Calculated properties

monoclinic Na<sub>3</sub>Ce<sub>2</sub>InS<sub>6</sub> in C2/m by r2SCAN shifted to the HSE06 gap → refractive index at 589 nm (perpendicular to the ab plane) 2.10, refractive index at 589 nm (along b) 2.22, refractive index at 589 nm (along a) 2.22
monoclinic ordered Ge<sub>0.5</sub>Si<sub>0.5</sub> in C2/m by DFT-HSE06 → calculated band gap 1.4 eV [observed: Ge0.5Si0.5 (alloy, amorphous): optical gap 1.45 eV (film, hydrogenated a-Si,Ge:H, about 50 at.% Ge, glow discharge, Tauc plot)]
Ag2NiGaF8 in P2/m by DFT-HSE06 → calculated least direct gap 0.74 eV
tetragonal La<sub>2</sub>HfPt<sub>4</sub>Si<sub>3</sub> in P-4m2 by DFT-r2SCAN → plasma frequency 3.20 eV, rms Fermi velocity 3.70 ×10⁵ m/s, resistivity times mean free path 20.6 ×10⁻¹⁶ Ω m², lowest plasma frequency 1.97 eV, highest plasma frequency 3.66 eV, resistivity times mean free path along best axis 16.4 ×10⁻¹⁶ Ω m²